DFT results

cyclo[C(CHC)CHCCHCHCH](ads) + O(ads) → cyclo[C(CHC)CCCHCHCH](ads) + OH(ads) on Ru(0001) by RPBE//rev-vdW-DF2 (remark: a much lower path may exist) → activation energy relative to the separately adsorbed reactants 1.73 eV